Simulation summary

1. gaseous TaCl(OEt), name: chloro(ethoxo)tantalum: PBE0-D3(BJ)//ωB97X-D3(BJ) (remark: not checked against measurements; a ground state's spin is unsure) vertical ionisation energy (VIE) 7.24 eV, adiabatic ionization potential 6.96 eV, E(neutral) − E(anion) with both at the neutral equilibrium geometry 0.75 eV, adiabatic electron affinity E_ea 0.81 eV, anion vertical electron detachment energy (VEDE) 0.94 eV
2. amorphous In-Ga-Zn oxide (In:Ga:Zn = 2:1:1), Zn atom (neighbours O at 1.86, 1.91, 1.98 and 2.11 Å; nearest metal Zn at 2.72 Å), defect-free, quenched sample 3: r²SCAN (remark: not checked against measurements; a learned potential made the glass) Zn 1s BE shift (initial state only) vs. mean Zn BE of the defect-free film 0.06 eV
3. ZrO₂:Al (Pca2₁, Al on 6.25% of cation sites, 1.56% of O sites vacant for charge balance), dopants filling adjacent (010) cation planes in turn, stress-free Zr₃₀Al₂O₆₃ cell, monodomain, 1 = long axis, 3 = polarization direction with fluorite as the nonpolar reference: HSE06 (remark: not checked against measurements) elastic constant C11 278 GPa, elastic constant C22 390 GPa, elastic constant C33 391 GPa, elastic constant C23 129 GPa, elastic constant C13 79 GPa, elastic constant C12 114 GPa
4. 4H-SiC (space group P63mc), N on C's site next to interstitial N, 4H polytype, charge 0, on the C site with 4 Si at 1.88 to 1.90 Å, atom: C with 4 Si at 1.90 to 1.92 Å, 3.1 Å from the defect: r²SCAN ΔSCF (remark: such values missed their lab check) carbon 1s core-electron binding energy minus its value at the same site in the defect-free lattice 0.28 eV, ΔE_B(C 1s) relative to the perfect-crystal C site average 0.31 eV, initial-state contribution to the C 1s core-level shift relative to the same site in the perfect crystal 0.33 eV, final-state relaxation contribution to the C 1s BE shift from the perfect-lattice value at the same site -0.05 eV